First-principles data

| Formula | Space group | Theory | Remark | Bulk modulus [GPa] |
|---|---|---|---|---|
| In2AsSb | R-3m, no. 166 | PBEsol | - | 63 |
| ZrNi2Cd3 | P6/mmm, no. 191 | PBEsol | - | 121 |
| LuCo4Au | F-43m | MACE-MPA-0 (machine-learned potential) | - | 138 |
| Sn2PbGe3Te6 | P1 | PBEsol | - | 39 |
| CdSnAsSb | R3m, no. 160 | PBEsol | - | 45 |
| Cd3ZnTe4 | P3m1, no. 156 | Stillinger-Weber (force field) | - | 46 |
| Hg3Se2Te | C2, no. 5 | PBEsol | - | 29 |
| Ni3PdAg | C2/c, no. 15 | PBEsol | doubtful: it relaxed to a cell whose proportions differ from the given one's by over 8% | 187 |